DFT results

Task: estimate the DFT-r2SCAN result for Sr3Zn3Ga8 [Immm, orthorhombic].
Answer: interband part of Im ε(ω) at a photon energy of 3 eV 16 and interband part of Im ε(ω) at a photon energy of 5 eV 4.4

Task: estimate the DFT-r2SCAN result for Li4Pt2CdZn [P-4m2, tetragonal].
Answer: interband part of Im ε(ω) at a photon energy of 0.5 eV 25, interband part of Im ε(ω) at a photon energy of 0.75 eV 26, interband part of Im ε(ω) at a photon energy of 1 eV 41, interband part of Im ε(ω) at a photon energy of 1.25 eV 34, interband part of Im ε(ω) at a photon energy of 1.5 eV 19 and interband part of Im ε(ω) at a photon energy of 2 eV 11